Simulation summary

SevenNet-l3i5 (machine-learned potential) predicts that SrGeF (R-3m) has a Hill shear modulus of 17.98 GPa, a Hill-averaged Young's modulus of 47.39 GPa, a Hill-averaged Poisson ratio of 0.318, an isotropic aggregate V_P of 3.845 km s⁻¹, a shear sound speed (polycrystalline) of 1.988 km s⁻¹ and a θ_D from the mean sound velocity of 237.2 K.

MACE-MPA-0 (machine-learned potential) gives Sc8VCu2 (C2/m) a Hill shear modulus of 28.24 GPa, a Hill-averaged Young's modulus of 74.23 GPa, a Hill-averaged Poisson ratio of 0.314, an isotropic aggregate V_P of 5.196 km s⁻¹, a shear sound speed (polycrystalline) of 2.704 km s⁻¹ and a θ_D from the mean sound velocity of 326.4 K.

SevenNet-l3i5 (machine-learned potential) gives Ca2ZnO3 (P-3m1) a Hill shear modulus of 27.97 GPa, a Hill-averaged Young's modulus of 77.71 GPa, an elastic tensor component C11 of 177.6 GPa, an elastic tensor component C12 of 107.7 GPa, an elastic tensor component C13 of 69.63 GPa and an elastic tensor component C33 of 202.3 GPa.

MACE-MPA-0 (machine-learned potential) gives Y4Ta3NbO16 (C2) a Hill shear modulus of 61.14 GPa, a Hill-averaged Young's modulus of 159.0 GPa, a Hill-averaged Poisson ratio of 0.300, an isotropic aggregate V_P of 5.616 km s⁻¹, a shear sound speed (polycrystalline) of 3.002 km s⁻¹ and a θ_D from the mean sound velocity of 427.7 K.

PET-OMat-S (machine-learned potential) predicts that Ru3Ag2Co7 (P3m1) has a Hill shear modulus of 81.65 GPa, a Hill-averaged Young's modulus of 210.2 GPa, an elastic tensor component C11 of 313.7 GPa, an elastic tensor component C12 of 121.2 GPa, an elastic tensor component C13 of 84.23 GPa and an elastic tensor component C33 of 283.3 GPa.

PET-OMat-S (machine-learned potential) gives InGeP (P3m1) a Hill shear modulus of 33.60 GPa, a Hill-averaged Young's modulus of 84.05 GPa, an elastic tensor component C11 of 105.0 GPa, an elastic tensor component C12 of 33.78 GPa, an elastic tensor component C13 of 26.21 GPa and an elastic tensor component C33 of 123.4 GPa.

PET-OMat-S (machine-learned potential) gives MgMnZn (P4/nmm) (remark: doubtful: it relaxed to a cell whose proportions differ from the given one's by over 8%) a Hill shear modulus of 29.99 GPa, a Hill-averaged Young's modulus of 76.62 GPa, an elastic tensor component C11 of 84.39 GPa, an elastic tensor component C12 of 35.55 GPa, an elastic tensor component C13 of 51.54 GPa and an elastic tensor component C33 of 70.84 GPa.

PET-OMat-S (machine-learned potential) predicts that AgCuHgGeTe4 (P1) has a Hill shear modulus of 10.79 GPa, a Hill-averaged Young's modulus of 29.65 GPa, a frequency of the highest optical mode at Γ in the computed cell of 200.8 cm-1, a relative energy E_rel (reference: I-4 ordering) of 27.03 meV/atom, a Hill-averaged Poisson ratio of 0.373 and an isotropic aggregate V_P of 2.916 km s⁻¹.

SevenNet-0 (machine-learned potential) gives TiRhCoPb (F-43m) (remark: not the ground state) a Hill shear modulus of 8.44 GPa, a Hill-averaged Young's modulus of 24.89 GPa, an elastic tensor component C11 of 163.4 GPa, an elastic tensor component C12 of 157.7 GPa, an elastic tensor component C44 of 16.71 GPa and a Hill-averaged Poisson ratio of 0.474.

SevenNet-0 (machine-learned potential) predicts that B2 cobalt aluminide (Pm-3m) has a Hill shear modulus of 74.88 GPa, a Hill-averaged Young's modulus of 198.9 GPa, an elastic tensor component C11 of 251.2 GPa, an elastic tensor component C12 of 163.8 GPa, an elastic tensor component C44 of 107.4 GPa and a Hill-averaged Poisson ratio of 0.328. In the lab, it shows a Young's modulus of 300 GPa.

rigid-ion Morse (force field) predicts that Zn4SiGeO8 (C2/m) has a Hill shear modulus of 80.47 GPa, a Hill-averaged Young's modulus of 210.8 GPa, a Hill-averaged Poisson ratio of 0.310, an isotropic aggregate V_P of 7.093 km s⁻¹, a shear sound speed (polycrystalline) of 3.723 km s⁻¹ and a θ_D from the mean sound velocity of 575.1 K.

MACE-MPA-0 (machine-learned potential) gives WV4 (I4/m) a Hill shear modulus of 51.67 GPa, a Hill-averaged Young's modulus of 143.4 GPa, an elastic tensor component C11 of 294.9 GPa, an elastic tensor component C12 of 187.2 GPa, an elastic tensor component C13 of 153.3 GPa and an elastic tensor component C33 of 333.2 GPa.

GFN1-xTB (tight binding) gives Ga4AlBP6 (P3m1) a Hill shear modulus of 38.77 GPa, a Hill-averaged Young's modulus of 99.74 GPa, an elastic tensor component C11 of 128.6 GPa, an elastic tensor component C12 of 57.80 GPa, an elastic tensor component C13 of 42.14 GPa and an elastic tensor component C33 of 160.3 GPa.

PET-OMat-S (machine-learned potential) predicts that Ge3Si3C4 (Imm2) has a Hill shear modulus of 92.14 GPa, a Hill-averaged Young's modulus of 227.7 GPa, a Hill-averaged Poisson ratio of 0.235, an empirically predicted hardness H_V of 13.91 GPa, an isotropic aggregate V_P of 7.742 km s⁻¹ and a shear sound speed (polycrystalline) of 4.554 km s⁻¹.

SevenNet-0 (machine-learned potential) predicts that Mg4RuCu3 (P4/mmm) has a Hill shear modulus of 25.59 GPa, a Hill-averaged Young's modulus of 70.01 GPa, an elastic tensor component C11 of 135.6 GPa, an elastic tensor component C12 of 45.64 GPa, an elastic tensor component C13 of 80.44 GPa and an elastic tensor component C33 of 111.7 GPa.

PET-OMat-S (machine-learned potential) predicts that InB3N4 (Amm2) has a Hill shear modulus of 72.86 GPa, a Hill-averaged Young's modulus of 191.2 GPa, a Hill-averaged Poisson ratio of 0.312, an isotropic aggregate V_P of 7.967 km s⁻¹, a shear sound speed (polycrystalline) of 4.165 km s⁻¹ and a θ_D from the mean sound velocity of 642.9 K.

PET-OMat-S (machine-learned potential) predicts that MnRu5 (Amm2) has a Hill shear modulus of 161.2 GPa, a Hill-averaged Young's modulus of 401.4 GPa, a Hill-averaged Poisson ratio of 0.245, an isotropic aggregate V_P of 6.409 km s⁻¹, a shear sound speed (polycrystalline) of 3.726 km s⁻¹ and a θ_D from the mean sound velocity of 518.8 K.

r2SCAN predicts that BaSrTe2O8 (P-3m1) has a Hill shear modulus of 12.10 GPa, a Hill-averaged Young's modulus of 33.43 GPa, an elastic tensor component C11 of 67.13 GPa, an elastic tensor component C12 of 44.08 GPa and an elastic tensor component C13 of 32.54 GPa.

PET-OMat-S (machine-learned potential) gives U2RhMg8 (P4/mmm) a Hill shear modulus of 24.30 GPa, a Hill-averaged Young's modulus of 61.37 GPa, an elastic tensor component C11 of 60.80 GPa, an elastic tensor component C12 of 34.67 GPa, an elastic tensor component C13 of 33.65 GPa and an elastic tensor component C33 of 62.81 GPa.

r2SCAN gives Cr2NiSn3 (Cmmm) (remark: doubtful: the cell is unstable against strain in DFT) a Hill shear modulus of 50.13 GPa, a Hill-averaged Young's modulus of 126.2 GPa, a Hill-averaged Poisson ratio of 0.258, an isotropic aggregate V_P of 4.575 km s⁻¹, a shear sound speed (polycrystalline) of 2.612 km s⁻¹ and a θ_D from the mean sound velocity of 320.8 K.

MACE-MPA-0 (machine-learned potential) predicts that Ta2TiGe3C6 (P3m1) has a Hill shear modulus of 68.00 GPa, a Hill-averaged Young's modulus of 180.6 GPa, an elastic tensor component C11 of 293.5 GPa, an elastic tensor component C12 of 115.3 GPa, an elastic tensor component C13 of 119.3 GPa and an elastic tensor component C33 of 281.3 GPa.

r2SCAN gives Cd2MgS3 (Cc) a Hill shear modulus of 18.35 GPa, a Hill-averaged Young's modulus of 50.02 GPa, a Hill-averaged Poisson ratio of 0.363, an isotropic aggregate V_P of 4.668 km s⁻¹ and a shear sound speed (polycrystalline) of 2.166 km s⁻¹.

PET-OMat-S (machine-learned potential) predicts that Tl2GeBr3Cl2I (Cm) has a Hill shear modulus of 3.04 GPa, a Hill-averaged Young's modulus of 8.15 GPa, a Hill-averaged Poisson ratio of 0.341, an isotropic aggregate V_P of 1.581 km s⁻¹, a shear sound speed (polycrystalline) of 0.777 km s⁻¹ and a θ_D from the mean sound velocity of 80.43 K.

PET-MAD-S 1.6 (machine-learned potential) predicts that Ge2SnTe4 (C2/m) has a Hill shear modulus of 16.63 GPa, a Hill-averaged Young's modulus of 42.30 GPa, a Hill-averaged Poisson ratio of 0.272, an isotropic aggregate V_P of 2.973 km s⁻¹, a shear sound speed (polycrystalline) of 1.663 km s⁻¹ and a θ_D from the mean sound velocity of 176.3 K.

PET-OMat-S (machine-learned potential) predicts that Ga2Al3PAs4 (Imm2) has a Hill shear modulus of 40.77 GPa, a Hill-averaged Young's modulus of 101.6 GPa, a Hill-averaged Poisson ratio of 0.246, an empirically predicted hardness H_V of 6.156 GPa, an isotropic aggregate V_P of 5.523 km s⁻¹ and a shear sound speed (polycrystalline) of 3.205 km s⁻¹.

r2SCAN gives cobalt antimonate (P-31m) a Hill shear modulus of 64.57 GPa, a Hill-averaged Young's modulus of 169.0 GPa, an elastic tensor component C11 of 314.8 GPa, an elastic tensor component C12 of 161.9 GPa, an elastic tensor component C13 of 78.79 GPa and an elastic tensor component C33 of 166.7 GPa.

MACE-MPA-0 (machine-learned potential) predicts that calcium pyroniobate (C2/m) has a Hill shear modulus of 24.37 GPa, a Hill-averaged Young's modulus of 66.03 GPa, a Hill-averaged Poisson ratio of 0.355, an isotropic aggregate V_P of 5.625 km s⁻¹, a shear sound speed (polycrystalline) of 2.668 km s⁻¹ and a θ_D from the mean sound velocity of 349.9 K.

PET-OMAD-S (machine-learned potential) gives Hf2Ta3Al6 (Cmmm) a Hill shear modulus of 72.02 GPa, a Hill-averaged Young's modulus of 183.8 GPa, a Hill-averaged Poisson ratio of 0.276, an isotropic aggregate V_P of 4.958 km s⁻¹, a shear sound speed (polycrystalline) of 2.757 km s⁻¹ and a θ_D from the mean sound velocity of 356.1 K.

PET-OMat-S (machine-learned potential) predicts that Zr3TaGa2 (P-3m1) has a Hill shear modulus of 49.14 GPa, a Hill-averaged Young's modulus of 129.3 GPa, an elastic tensor component C11 of 191.9 GPa, an elastic tensor component C12 of 98.47 GPa, an elastic tensor component C13 of 70.32 GPa and an elastic tensor component C33 of 194.0 GPa.

PET-OMat-S (machine-learned potential) predicts that PtCo5Al6 (Cmmm) has a Hill shear modulus of 63.61 GPa, a Hill-averaged Young's modulus of 169.7 GPa, a Hill-averaged Poisson ratio of 0.334, an isotropic aggregate V_P of 5.865 km s⁻¹, a shear sound speed (polycrystalline) of 2.930 km s⁻¹ and a θ_D from the mean sound velocity of 425.5 K.

EAM (force field) predicts that L12 Ni3Pt (Pm-3m) has a Hill shear modulus of 70.12 GPa, a Hill-averaged Young's modulus of 189.4 GPa, an elastic tensor component C11 of 263.0 GPa, an elastic tensor component C12 of 185.1 GPa, an elastic tensor component C44 of 103.9 GPa and a Hill-averaged Poisson ratio of 0.350.

PET-OMat-S (machine-learned potential) predicts that CrMn2AuN (P4/mmm) has a Hill shear modulus of 69.75 GPa, a Hill-averaged Young's modulus of 178.7 GPa, an elastic tensor component C11 of 227.0 GPa, an elastic tensor component C12 of 114.0 GPa, an elastic tensor component C13 of 75.90 GPa and an elastic tensor component C33 of 238.3 GPa.